Computed values

| Crystal | Space group | Case | Theory | Remark | Result |
|---|---|---|---|---|---|
| Ag2GaBSe4 | I-4 | holes | HSE06+SOC | - | Seebeck coefficient at 600 K (doping 1e+18 per cm³) 704 μV/K; Seebeck coefficient at 600 K (doping 1e+19 per cm³) 506 μV/K; Seebeck coefficient at 600 K (doping 1e+20 per cm³) 315 μV/K; Seebeck coefficient at 600 K (doping 1e+21 per cm³) 146 μV/K |
| tetragonal CsAuCl3 perovskite | I4/mmm | holes | r²SCAN+SOC | The undoped crystal's own electrons and holes change the coefficient by 10 μV/K or more up to 10¹⁸ per cm³ at 600 K and up to 10¹⁹ at 900 K, and the second set's often at heavier doping and lower temperature too. Those values, of which some even have their sign reversed, hang on the gap, and on giving electrons and holes the same relaxation time. r2SCAN usually makes a gap too narrow. HSE06 gives these bands a gap of 0.94 eV | Seebeck coefficient at 900 K (doping 1e+18 per cm³) -8 μV/K; Seebeck coefficient at 900 K (doping 1e+19 per cm³) 214 μV/K; Seebeck coefficient at 900 K (doping 1e+20 per cm³) 250 μV/K; Seebeck coefficient at 900 K (doping 1e+21 per cm³) 87 μV/K |
| 2-MnP4 | P-1 | - | r2SCAN meta-GGA | - | mean phonon frequency (Mn) 312 cm-1; mean phonon frequency (P) 350 cm-1 |
| C12H12CdN12 | No. 2 | p-type conduction | r²SCAN+SOC | The holes are so heavy that they may hop rather than move in bands, which the calculation assumes | Seebeck coefficient at 300 K (doping 1e+18 per cm³) 733 μV/K; Seebeck coefficient at 300 K (doping 1e+19 per cm³) 534 μV/K; Seebeck coefficient at 300 K (doping 1e+20 per cm³) 335 μV/K; Seebeck coefficient at 300 K (doping 1e+21 per cm³) 132 μV/K |
| BaNb2O3(PO4)2 | No. 167 | - | r2SCAN meta-GGA | - | electronic permittivity 3.80; ionic permittivity 21.7; refractive index 1.95; birefringence 0.093; reflectance below the gap 0.104; electronic polarisability 25.5 Å³ per formula unit |
| CuGeSiP3 | No. 8 | - | HSE06+SOC | - | undoped Seebeck coefficient (300 K) -135 μV/K; undoped Seebeck coefficient (600 K) -62 μV/K; undoped Seebeck coefficient (900 K) -53 μV/K |
| MgNiO2 | No. 166 | - | r²SCAN+U | - | mean on site force constant (Mg) 185 N/m; mean on site force constant (Ni) 206 N/m; mean on site force constant (O) 190 N/m |
| La2Cu2O5 | No. 12 | - | r²SCAN and HSE06 | - | highest polar longitudinal frequency 689 cm-1 |
| MgCdTe2 | I-42d | - | r²SCAN+rVV10 | - | percent change of axes for 1 percent of volume (a) 0.34; percent change of axes for 1 percent of volume (c) 0.32 |
| Ba2LaMnSe5 | No. 36 | - | r²SCAN+rVV10 | - | mean on site force constant (Ba) 64 N/m; mean on site force constant (La) 108 N/m; mean on site force constant (Mn) 116 N/m; mean on site force constant (Se) 73 N/m |
| Na4BeAlSi4O12Cl | No. 82 | for T = 300 K | r2SCAN meta-GGA | - | median free path (heat carriers) 39 nm; median speed (heat carriers) 3.4 km/s; median lifetime (heat carriers) 11 ps |
| TbMoO4Cl | No. 12 | p-type conduction | HSE06 hybrid DFT | - | Seebeck coefficient at 600 K (doping 1e+18 per cm³) 747 μV/K; Seebeck coefficient at 600 K (doping 1e+19 per cm³) 548 μV/K; Seebeck coefficient at 600 K (doping 1e+20 per cm³) 349 μV/K; Seebeck coefficient at 600 K (doping 1e+21 per cm³) 141 μV/K |
| Ca4ZnO5 | No. 79 | - | r2SCAN meta-GGA | - | rms displacement along one axis at 0 K (Ca) 0.044 Å; rms displacement along one axis at 0 K (Zn) 0.050 Å; rms displacement along one axis at 0 K (O) 0.059 Å |
| BaSrMgTeO6 | No. 216 | - | r2SCAN meta-GGA | - | nearest neighbours (Te–O) 1.93 Å; nearest neighbours (Mg–O) 2.09 Å; nearest neighbours (Ba–O) 2.84 Å; nearest neighbours (Sr–O) 2.84 Å |
| BaCoOS | Cmcm | O 1s core level, reference: IrO2, in space group 136 | r2SCAN meta-GGA | - | binding energy from the valence band top 529.14 eV; binding energy shift -0.86 eV; initial state part of the shift -1.59 eV; screening part of the shift 0.73 eV |
| Mg(AsF6)2 | No. 2 | for T = 300 K | r²SCAN+rVV10 | - | median free path (heat carriers) 12 nm; median speed (heat carriers) 2.1 km/s; median lifetime (heat carriers) 5.2 ps |